{"compound": "Ga6Al2Se5S3", "space_group": "P3m1", "system": "+3% biaxial strain in the (0001) plane", "method": "LDA", "calculated band gap [eV]": 0.6}
{"compound": "Pd4CuNiIn6", "space_group": "I4/mmm", "method": "HSEsol", "calculated band gap [eV]": 0.0}